{"compound": "Si vacancy near the interface of SiO₂ on the polar faces of 4H-SiC (model 4)", "system": "6.4 Å into the 4H-SiC from interface 2, the C face, (000-1), of 4H-SiC against SiO2, at a site bonded to 4 C", "method": "HSE", "remark": "one site in one model; the defect moves or rebonds away from this site; a broken-symmetry spin state; this method missed its lab check", "Et − Ev (0/-1), a-SiO₂ [eV]": 4.69, "E_CBM(a-SiO₂) − ε(0/-1) [eV]": 2.79}